Calculated properties

the first intermediate in the aqueous cleavage of the Si-B bond of SiF3-BH3⁻ (a cluster model of boron-doped silicon) by HF2⁻, 3 further explicit waters, etchant at 1 mol/L, associative path; at this point: adduct
functional: B3LYP-D4/C-PCM
remark: continuum solvation is poor at so high a charge
Si–B_LG distance (LG: leaving group): 1.999 Å